First-principles data

dielectric-dependent range-separated hybrid r²SCAN predicts that the F_Se defect in freestanding single-layer 2H-WSe2 at +4% biaxial strain has a thermodynamically stable charge state with the Fermi level at mid-gap of 0.00 e, a most positive thermodynamically stable charge of 1 e and a lowest thermodynamically stable charge state of 0.00 e.